Calculated properties

[r²SCAN+U, scaled to measurement] Mg2Lu5Li5O12 [I-4m2], ion: Mn2+: Mn²⁺ luminescence energy from r2SCAN+U = 1.84 eV